Formula  Case  Functional  Remark  Result
amorphous In-Zn-O with In:Zn = 2:1  O atom (bonded to 3 In and 1 Zn; 2.27 Å from the defect) at interstitial H (charge +1; as a hydroxyl; nearest metals Zn at 2.4 Å, In at 2.6 Å, Zn at 2.8 Å, In at 2.9 Å and In at 2.9 Å)  DFT-r2SCAN  such values missed their lab check; a learned potential made the glass  ¹⁷O quadrupole coupling constant (C_Q) 2.13 MHz; asymmetry parameter of the nuclear quadrupole interaction 0.52
amorphous Ga-Zn-O with Ga:Zn = 5:1  O atom (bonded to 2 Ga and 1 Zn; 2.91 Å from the defect) at an O vacancy (charge +2; the missing O was bonded to 2 Ga and 1 Zn; nearest metals Zn at 2.2 Å, Ga at 2.4 Å, Ga at 2.9 Å, Zn at 3.3 Å and Ga at 3.3 Å)  LAK on r²SCAN geometries  such values missed their lab check; a learned potential made the glass; includes a lasting rearrangement of the glass  ¹⁷O quadrupole coupling constant (C_Q) 5.19 MHz
a-In–Ga–Zn–O with cation ratio In:Ga:Zn = 5:1:6  O atom (bonded to 2 In and 2 Zn at 1.92 to 2.31 Å), defect-free, quenched sample 7  HSE06 on r²SCAN geometries  such values missed their lab check; a learned potential made the glass  ¹⁷O quadrupole coupling constant (C_Q) 2.91 MHz
amorphous In-Ga-O with In:Ga = 1:1  O atom (bonded to 3 In at 2.03 to 2.12 Å), defect-free, quenched sample 5  HSE06 on r²SCAN geometries  such values missed their lab check; a learned potential made the glass  ¹⁷O quadrupole coupling constant (C_Q) 5.84 MHz